First-principles data

Calculations on 1T-CrSe2 with PBEsol+DMFT yield a largest long-lived d-shell local moment in the paramagnetic state of 2.735 μ_B and a largest instantaneous d-shell moment m_inst of 3.094 μ_B.